Calculated properties

* rock-salt CaO supercell with 2 of its 16 Ca atoms replaced by Mg, one quasi-random cell, stress-free, space group Fmmm, pseudocubic axes a ≤ b ≤ c: DFT-PBEsol (remark: the same calculation in PBEsol on the r2SCAN+rVV10 structure missed its lab check) optical permittivity along a 3.82, optical permittivity along b 3.82, optical permittivity along c 3.82
* perovskite-type SrTiO₃/SrHfO₃ superlattice with (001) interfaces, 3/1 superlattice, fully relaxed, space group Pc, pseudocubic axes with a ≤ b: DFT-PBEsol (remark: the same calculation in PBEsol on the r2SCAN+rVV10 structure missed its lab check; its symmetry isn't settled) optical permittivity along a 5.49, optical permittivity along b 5.49, optical permittivity along c 5.65